Computed values

Crystal  System  Method  Remark  Increase in s-electron count within the atomic sphere relative to the same atom without the defect
amorphous InGaZnO4 generated with a cooling rate of 3 K/ps  Zn atom (with a share of the trapped electrons; neighbours O at 1.98, 1.99 and 2.05 Å; nearest metal Ga at 2.51 Å; 1.45 Å from the defect) at an O vacancy (charge 0; the missing O was bonded to 2 Ga and 1 Zn; nearest metals Ga at 1.4 Å, Zn at 1.4 Å, Ga at 2.1 Å, Zn at 3.5 Å and Zn at 3.6 Å)  r2SCAN  a learned potential made the glass  0.05
amorphous In-Ga-Zn-O (In:Ga:Zn = 1:2:1)  In atom (with a share of the trapped electrons; neighbours O at 2.07, 2.11, 2.20, 2.23 and 2.32 Å; nearest metal In at 2.76 Å; 2.04 Å from the defect) at an O vacancy (charge 0; the missing O was bonded to 3 In; nearest metals In at 1.8 Å, In at 2.0 Å, In at 2.6 Å, Ga at 3.4 Å and Ga at 4.0 Å)  r2SCAN  a learned potential made the glass; includes a lasting rearrangement of the glass  0.05
amorphous In-Ga-Zn oxide (In:Ga:Zn = 4:1:1)  In atom (with a share of the trapped electrons; neighbours O at 2.13, 2.18 and 2.21 Å; nearest metal In at 2.74 Å; 2.69 Å from the defect) at interstitial H (charge -1; as a hydroxyl; nearest metals Ga at 2.5 Å, In at 2.6 Å, In at 2.7 Å, Ga at 2.8 Å and In at 3.1 Å)  r2SCAN  a learned potential made the glass; metals trap two of the electrons, and in HSE06 such forms are almost never as stable as charge +1; includes a lasting rearrangement of the glass  0.17
amorphous gallium zinc oxide with an atomic Ga:Zn ratio of 5:1  Ga atom (with a share of the trapped electrons; neighbours O at 1.91, 1.93 and 1.93 Å; nearest metal Zn at 2.54 Å; 1.61 Å from the defect) at an O vacancy (charge 0; the missing O was bonded to 2 Ga and 2 Zn; nearest metals Zn at 1.6 Å, Ga at 1.6 Å, Zn at 2.2 Å, Ga at 2.3 Å and Ga at 3.2 Å)  r2SCAN  a learned potential made the glass  0.16
amorphous In-Ga-Zn-O (In:Ga:Zn = 1:1:2)  In atom (with a share of the trapped electrons; neighbours O at 2.18, 2.19, 2.31 and 2.32 Å; nearest metal In at 2.89 Å; 3.76 Å from the defect) at interstitial H (charge -1; as a hydroxyl; nearest metals Ga at 2.3 Å, Zn at 2.4 Å, Zn at 2.5 Å, Zn at 2.5 Å and In at 3.1 Å)  r2SCAN  a learned potential made the glass; it may ionize in a larger cell; metals trap two of the electrons, and in HSE06 such forms are almost never as stable as charge +1  0.19
amorphous gallium zinc oxide with an atomic Ga:Zn ratio of 1:1  Ga atom (with a share of the trapped electrons; neighbours O at 1.82, 1.88 and 1.91 Å; nearest metal Zn at 2.57 Å; 1.77 Å from the defect) at an O vacancy (charge 0; the missing O was bonded to 2 Ga and 2 Zn; nearest metals Zn at 1.7 Å, Ga at 1.8 Å, Ga at 1.8 Å, Zn at 2.6 Å and Zn at 3.1 Å)  r2SCAN  a learned potential made the glass  0.06
amorphous In-Ga-Zn-O (In:Ga:Zn = 1:3:2)  In atom (with a share of the trapped electrons; neighbours O at 2.09, 2.17, 2.25 and 2.40 Å; nearest metal Zn at 2.67 Å; 3.27 Å from the defect) at interstitial H (charge -1; as a hydroxyl; nearest metals Ga at 2.4 Å, Zn at 2.6 Å, In at 2.9 Å, Zn at 3.0 Å and Zn at 3.0 Å)  r2SCAN  a learned potential made the glass; metals trap two of the electrons, and in HSE06 such forms are almost never as stable as charge +1; includes a lasting rearrangement of the glass  0.12
amorphous In-Ga-Zn-O (In:Ga:Zn = 2:1:1)  In atom (with a share of the trapped electrons; neighbours O at 2.09, 2.31, 2.34, 2.48 and 2.59 Å; nearest metal In at 3.18 Å; 1.75 Å from the defect) at an O vacancy (charge 0; the missing O was bonded to 2 In and 1 Ga; nearest metals In at 1.6 Å, In at 1.8 Å, In at 2.7 Å, Ga at 2.8 Å and Ga at 3.4 Å)  r2SCAN  a learned potential made the glass  0.12
amorphous In-Ga-Zn oxide (In:Ga:Zn = 4:2:3)  In atom (with a share of the trapped electrons; neighbours O at 2.07, 2.21, 2.31 and 2.37 Å; nearest metal In at 2.75 Å; 5.71 Å from the defect) at interstitial H (charge -1; as a hydroxyl; nearest metals In at 2.6 Å, In at 2.7 Å, In at 3.0 Å, Zn at 3.0 Å and In at 3.2 Å)  r2SCAN  a learned potential made the glass; metals trap two of the electrons, and in HSE06 such forms are almost never as stable as charge +1  0.18
amorphous indium zinc oxide with an atomic In:Zn ratio of 1:1  In atom (with a share of the trapped electrons; neighbours O at 2.21, 2.27, 2.36 and 2.41 Å; nearest metal Zn at 2.82 Å; 1.48 Å from the defect) at an O vacancy (charge 0; the missing O was bonded to 1 In and 3 Zn; nearest metals In at 1.5 Å, Zn at 1.7 Å, Zn at 2.4 Å, Zn at 2.4 Å and In at 3.4 Å)  r2SCAN  a learned potential made the glass  0.21
amorphous In-Ga-Zn-O (In:Ga:Zn = 1:1:4)  In atom (with a share of the trapped electrons; neighbours O at 2.10, 2.18, 2.23 and 2.26 Å; nearest metal In at 2.79 Å; 2.48 Å from the defect) at interstitial H (charge -1; as a hydroxyl; nearest metals In at 2.5 Å, Zn at 2.7 Å, Zn at 2.7 Å, Zn at 2.7 Å and Zn at 2.7 Å)  r2SCAN  a learned potential made the glass; metals trap two of the electrons, and in HSE06 such forms are almost never as stable as charge +1; includes a lasting rearrangement of the glass  0.09